First-principles data

ωB97M-V/SMD//B3LYP-D4 run on the third transition state in the aqueous cleavage of the Ga-Sb bond of Ga(OH)2(H2O)-SbH2 (a cluster model of GaSb) by HCl, 3 further explicit waters, etchant at 1 mol/L, its parts already together, a path on which the metal first binds the new group; at this point: Ga-O forms and Ga-Sb breaks finished: Ga-Sb Wiberg bond order (bond to the leaving group) = 0.71, charge of the central Ga in Knizia's intrinsic atomic orbital scheme = 0.94 e, charge of the departing Sb atom in the intrinsic atomic orbital basis = 0.69 e, WBI of the forming Ga–O bond = 0.10